First-principles data

Formula & System & Functional & Remark & ¹⁷O quadrupole coupling C_Q (eQV_zz/h) [MHz] & Electric field gradient asymmetry parameter \\
\hline
amorphous InGaZnO₄ generated with a cooling rate of 3 K/ps & O atom (bonded to 1 In and 2 Ga; 2.62 Å from the defect) at an O vacancy holding one H (charge -1; as H on metal; the missing O was bonded to 3 In; nearest metals In at 1.9 Å, In at 1.9 Å, In at 2.0 Å, Zn at 2.9 Å and Ga at 3.5 Å) & r2SCAN & such values missed their lab check; a learned potential made the glass; metals trap two of the electrons, and in HSE06 such forms are almost never as stable as charge +1; includes a lasting rearrangement of the glass & 5.29 & 0.72 \\